Simulation summary

Rh6Sn3B2Bi2 [#189] by r²SCAN → 4d orbital population per Rh atom (occupied states) 8.3, barycentre of the filled part of the Rh 4d band referenced to the Fermi energy -3.13 eV, 5s orbital population per Sn atom (occupied states) 1.4, barycentre of the filled part of the Sn 5s band referenced to the Fermi energy -8.09 eV, 5p orbital population per Sn atom (occupied states) 2.4, barycentre of the filled part of the Sn 5p band referenced to the Fermi energy -4.14 eV
BaPt2Sn2 [#129] by r²SCAN → 5p orbital population per Ba atom (occupied states) 6.0, barycentre of the filled part of the Ba 5p band referenced to the Fermi energy -13.40 eV, 5d orbital population per Pt atom (occupied states) 9.2, barycentre of the filled part of the Pt 5d band referenced to the Fermi energy -3.24 eV, 5s orbital population per Sn atom (occupied states) 1.5, barycentre of the filled part of the Sn 5s band referenced to the Fermi energy -7.54 eV